rhombohedral Ga$_3$Al$_4$P$_6$Sb [R3m] was studied in PBEsol, where its formation energy equals -0.42 eV/atom.

Within PBEsol, hexagonal CoGe [P6$_3$/mmc] (wurtzite input cell) is found to have a formation energy of 0.24 eV/atom.

Within SevenNet-0 (machine-learned potential), orthorhombic Fe$_3$Pt$_2$PdNi$_2$ [Pmmm] (remark: doubtful: it relaxed to a cell whose proportions differ from the given one's by over 8%) is found to have a formation energy of -0.07 eV/atom.

rock-salt SnSe was studied in HSE06 (remark: doubtful: it includes the strain energy of another functional's geometry), where its formation energy equals -0.40 eV/atom. When SnSe (Pnma) is measured, the formation enthalpy is -86.4 kJ/mol.

rhombohedral Ti$_3$Co$_4$Ag [R$\bar{3}$m] was studied in PBEsol, where its formation energy equals -0.28 eV/atom.

rhombohedral WTi$_2$Si$_2$C$_5$ [R3m] was studied in optB88-vdW (remark: doubtful: it includes the strain energy of another functional's geometry), where its formation energy equals -0.03 eV/atom.

cubic MoNi$_3$ [Pm$\bar{3}$n] was studied in RPA@r2SCAN, where its formation energy equals 0.02 eV/atom.

Within HSE06, rhombohedral AlB$_4$P$_3$As$_2$ [R3m] (remark: doubtful: it includes the strain energy of another functional's geometry) is found to have a formation energy of -0.24 eV/atom.

tetragonal Rb$_2$KHoF$_6$ [I4/m] was studied in SevenNet-l3i5 (machine-learned potential), where its formation energy equals -3.39 eV/atom.

Within rev-vdW-DF2, trigonal SnPt$_2$S$_2$Se$_4$ [P3m1] is found to have a formation energy of -0.40 eV/atom.

Within SevenNet-l3i5 (machine-learned potential), Re5Al [Cmmm] is found to have a formation energy of 0.00 eV/atom.

monoclinic Al$_5$GaPN$_2$Sb$_3$ [Cm] was studied in SevenNet-0 (machine-learned potential), where its formation energy equals -0.27 eV/atom.

orthorhombic Zr$_5$Bi [Cmmm] was studied in PET-MAD-S 1.6 (machine-learned potential), where its formation energy equals -0.19 eV/atom.

monoclinic TiRh$_2$Al$_5$ [Cm] was studied in r2SCAN, where its formation energy equals -0.57 eV/atom.

Within LDA, monoclinic C$_2$CdN$_2$Se$_2$ [P2$_1$/c] (remark: doubtful: it includes the strain energy of another functional's geometry) is found to have a formation energy of 0.32 eV/atom.

Within PBEsol, rhombohedral Ru$_5$Cu$_2$Ni [R$\bar{3}$m] is found to have a formation energy of 0.43 eV/atom.